Simulation summary

Compound  Space group  Case  Theory  Remark  Result
gaseous VO(OH)  -  name: hydroxooxovanadium  PBE0-D3(BJ)//ωB97X-D3(BJ)  not checked against measurements  vertical ionisation energy (VIE) 8.77 eV; adiabatic ionisation potential (AIP) 8.12 eV; vertical electron affinity (VEA) 1.20 eV; adiabatic electron affinity (AEA) 1.35 eV; anion VDE 1.45 eV
amorphous mixed oxide of indium, gallium and zinc in the atomic proportions 4:2:3  -  In atom (bonded to 6 O; 3.09 Å from the defect) at interstitial H (charge +1; as a hydroxyl; nearest metals Ga at 2.3 Å, Zn at 2.4 Å, Ga at 2.8 Å, In at 3.1 Å and Zn at 3.2 Å)  HSE06 on r2SCAN geometries  such values missed their lab check, which had only other elements; a learned potential made the glass  indium-115 quadrupolar coupling C_Q -150 MHz
non-crystalline In-Ga oxide of metal composition In:Ga = 1:1  -  O atom (bonded to 2 In and 1 Ga; 2.73 Å from the defect) at interstitial H (charge -1; as H on metal; nearest metals In at 1.8 Å, Ga at 2.1 Å, In at 2.3 Å, Ga at 3.3 Å and In at 3.4 Å)  HSE06 on r2SCAN geometries  such values missed their lab check; a learned potential made the glass; usually not the lowest form at this charge  ¹⁷O C_Q 5.70 MHz
NHNH adsorbed on Ru(10-11)  -  -  RPBE//rev-vdW-DF2  the same calculation in rev-vdW-DF2 missed its lab check on binding energies  harmonic ΔG_ads at 200 °C, 10 Pa -1.04 eV; harmonic ΔG_ads at 300 °C, 10 Pa -0.77 eV; harmonic ΔG_ads at 400 °C, 10 Pa -0.51 eV
Ni adatom on free-standing monolayer GaS  -  -  rev-vdW-DF2  such values missed their lab check  ε(2+/1+) − Ev -0.96 eV; Ec − ε(2+/1+) 3.39 eV; (+2/+1) transition level referenced to vacuum -7.41 eV; ε(1+/0) − Ev -0.09 eV; donor ionization energy (1+/0) 2.52 eV; (+1/0) transition level referenced to vacuum -6.54 eV
non-crystalline silicon oxycarbide containing 9 atom % C but no H (simulation cell Si42C10O64)  -  reaction Si-C + HF → Si-F + H-C of one molecule with one Si-C bond, at one 1.97 Å Si–C bond selected for a low transition-state energy, attacked Si coordinated by 2 O and 2 C, leaving C by 4 Si at 84°, 104° and 129° to that bond  rev-vdW-DF2 on r2SCAN+rVV10 geometries  not checked against measurements; the glass is a bond-switching model  energy of the pre-reaction complex relative to the gas-phase molecule and the bare glass -0.49 eV
gaseous CuFCl  -  name: chlorofluorocopper  B2GP-PLYP-D3(BJ)//ωB97X-D3(BJ)  not checked against measurements  vertical electron affinity (VEA) 4.35 eV; adiabatic electron affinity (AEA) 4.38 eV; anion VDE 4.53 eV
atomic hydrogen adsorbed on rhodium (211) with NH preadsorbed at 9.4 per nm²  -  surface cell area 1.07 nm²  optB88-vdW//rev-vdW-DF2  the same calculation in rev-vdW-DF2 missed its lab check on clean surfaces  formation energy referenced to gas-phase H2 -0.31 eV; coverage-induced change in adsorption energy from the clean surface (positive if weaker) 0.21 eV
gas-phase reaction PMe2(SH) → PMe2 + SH  -  -  PBE0-D3(BJ)  -  d_reactant(P-S), leaving ligand 2.125 Å; total Wiberg-Mayer bond order to the leaving ligand 0.97; relaxed force constant of the bond that breaks 224 N/m; atoms-in-molecules (AIM) charge on the leaving ligand in the reactant -0.41 e; electronic dissociation energy with fragments kept at their geometries in the reactant 303 kJ/mol
a-InGaZnO4  -  24 In atoms, pristine, quenched model 6  r2SCAN meta-GGA  such values missed their lab check, which had only other elements; a learned potential made the glass  average absolute nuclear quadrupole coupling constant C_Q of ¹¹⁵In across all sites 191 MHz; mean indium-115 quadrupolar coupling magnitude C_Q for the 7 atoms with 5 oxygen nearest neighbours 212 MHz; mean indium-115 quadrupolar coupling magnitude C_Q for the 16 atoms with 6 oxygen nearest neighbours 176 MHz
gaseous Ga(NMe3)⁺  -  singlet, cation of: (trimethylamine)gallium  ωB97X-D3(BJ)  -  Hirshfeld partial charge on gallium 0.55 e; Hirshfeld charge on the trimethylamine ligand 0.44 e
TaN  #225  N lattice sites left vacant at random, N-site fraction 6%, overall site fraction 2.9/100  DFT (PBEsol)  the perfect host distorts too  density of states at the Fermi level 0.33 states/(eV atom)
the gas-phase dissociative electron attachment e⁻ + GeMe3(NC4H8) → GeMe3 + NC4H8⁻  -  ligand: pyrrolidino  r2SCAN-D4//ωB97X-D3(BJ)  not checked against measurements  thermochemical threshold at 0 K 2.46 eV
P-decorated (001) Σ5 twist GB in BCC Mo  -  sitting substitutionally on Mo positions, solute excess counted as 1.01 solute atoms per nm²  PBEsol + Landauer transport  the same calculation in r2SCAN missed its lab check on pure metals' clean boundaries; may not be converged  impurity-induced excess boundary resistance (resistance × area) 0 fΩ m²; RA product 1.07 fΩ m²; electron reflection coefficient R (mean) 57.7 %; Landauer conductance per unit area 0.5382 ×10¹⁵ S/m²
reaction H2* + Cl* → HCl* + H* on Si-terminated MnP-type RhSi(011) (axes b < a < c)  -  -  rev-vdW-DF2  not checked against measurements  ΔrE for separately adsorbed species 0.79 eV
ordered In0.125Al0.875N  #8  Zr_Al center, ordered-alloy cell, site 4b, N coordination number 4, mean interatomic distance to these N atoms 1.90 Å  r2SCAN with HSE06 band edges + a polaron self-interaction correction  such peaks were too low in GaN; this method missed its lab check on levels  PL peak position for radiative hole capture by the 0 charge state 3.11 eV
In–O bond rupture by aqueous H3PO4 attack on indium silicate modeled as the [In(OH)3–OSi(OH)3]⁻ cluster  -  3 added explicit waters, c(etchant) = 1 mol/L, via initial addition of the new group to the metal  PBE0-D3(BJ)/SMD//B3LYP-D4  this method missed its lab check; the change with temperature is unreliable; the metal has fewer neighbors than in many solids, so may react far more easily than its film; the metal may hold too few waters; ωB97M-V's barriers on metals are below measured ones; forms with a further bridge, which can be much lower, were left out  log10 k (Eyring, per bond, k in s⁻¹, 80 °C, 1 M etchant) 7.7; log10 k (Eyring, per bond, k in s⁻¹, 160 °C, 1 M etchant) 8.6
Zr2Al4C5  #166  after r2SCAN structural relaxation  r2SCAN + SOC + Boltzmann transport with a constant mean free path  not checked against measurements  transverse orbital magnetoresistance ratio averaged over three axes for field times mean free path of 100 T nm 1.6 %; transverse orbital magnetoresistance ratio averaged over three axes for field times mean free path of 1000 T nm 55 %; orbital magnetoresistance with field parallel to current (average of three axes, B times mean free path = 100 T nm) 0.61 %; orbital magnetoresistance with field parallel to current (average of three axes, B times mean free path = 1000 T nm) 11 %
gaseous Ni(CO)2(N2)  -  name: dicarbonyl(dinitrogen)nickel  B2GP-PLYP-D3(BJ)//ωB97X-D3(BJ)  not checked against measurements; the double hybrid and the other functionals disagree; spin-contaminated  vertical electron affinity (VEA) -1.02 eV; adiabatic electron affinity (AEA) -0.49 eV; anion VDE -0.48 eV
beta-Si3N4  #176  Ti_Si–V_N, charge -3, spin 1, on the N site with 3 Si at a mean 1.74 Å, about Cs symmetry, nucleus: Ti with 3 N at 2.02 to 2.11 Å and 2 Si at 2.48 Å, part of the defect and with the most spin  HSE06 hybrid DFT  transition-metal guests' couplings missed their lab check; the ground state is unsure; much of the isotropic part may be the PAW potential's error; the orbital term is left out, and may be large  ⁴⁷Ti isotropic hyperfine coupling constant 15.0 MHz
reaction in water of the OH⁻ anion with the silicon nitride model compound Si(NHSiH3)2(NH2)-NH2 to break the Si–N bond  -  3 extra explicit H2O, [etchant] = 1 M, associative pathway  ωB97M-V/C-PCM//B3LYP-D4  this method missed its lab check  Gibbs free energy of association of the separated reactants into the reactant complex at 25 °C 34.5 kJ/mol; Gibbs free energy of the first transition state (Si-O bond formation) relative to the separated reactants at 25 °C 61.6 kJ/mol; relative Gibbs energy of intermediate 1 (adduct, 25 °C, separated reactants = 0) 38.4 kJ/mol; G(INT2, adduct) − G(separated reactants) at 25 °C 16.2 kJ/mol; ΔGPC relative to isolated reactants (T = 25 °C) -37.8 kJ/mol
clean (100) facet of TiN  -  ordered monolayer of the amine C6H7N (R-NH2 → RNH2*, R = phenyl), coverage 3.2 molecules nm⁻², 2 per surface cell  rev-vdW-DF2  not checked against measurements  ΔE_rxn per molecule (vs uncoated surface + gas, negative if favourable) -1.19 eV; ΔE_rxn per unit area (vs uncoated surface + gas, negative if exothermic) -3.8 eV/nm²; substrate workfunction (WF) before SAM deposition 3.18 eV
NiAl  #221  C_i center, other low-energy C position, 2 Al + 4 Ni coordination, distance to nearest ideal Al site 1.43 Å  r2SCAN meta-GGA  -  shortest C-Al interatomic distance 1.86 Å; shortest C-Ni interatomic distance 1.96 Å
monoclinic HfO2  P21/c  Pd on Hf's site, net spin 1 μB at charge +1 and 0 μB at charge 0  r2SCAN meta-GGA  one charge would lose its carrier to a band; the host also self-traps holes; such energies were too low in their lab check  vertical excitation energy from the VBM to the defect level, initial charge state +1 0.65 eV